hydroxylated rutile SnO2(110), with 4.7 terminal OH and 4.7 bridging OH per nm², full inhibitor layer of butanethiol (bound by BuSH + OH* → C4H9S* + H2O), 1.29 nm² slab cell, inhibitor loading 3.1 molecules/nm² by r2SCAN+rVV10 (remark: this layer may not form) → mean S–Sn bond distance between adsorbate and surface 2.48 Å, average Bader charge on each molecule's largest adsorbed fragment -0.42 e, Δμ per cell vs. the uninhibited surface (positive for positive end outward) 0.38 e Å